Σ9 (221)[1-10] symmetric tilt grain boundary in fluorite CoSi2 with W at the Si site, solute coverage of 0.79 nm⁻² / DFT (r2SCAN) / shortest W-Si distance: 2.45 Å / shortest W-Co distance: 2.64 Å / Bader charge of the W solute: 0.48 e / expansion normal to the boundary, relative to the clean one: -0.04 Å